compound & space group & case & functional & remark & ρ$_{a}$(373 K), phonon-limited [μΩ·cm] & phonon-limited electrical resistivity along c at 373 K [μΩ·cm] & direction-averaged phonon-limited resistivity at 373 K [μΩ·cm] \\
\hline
D022 Al3Ti & I4/mmm & D022 structure & PBEsol + Boltzmann transport & the same calculation in r2SCAN missed its lab check & 12.7 & 13.7 & 13.0 \\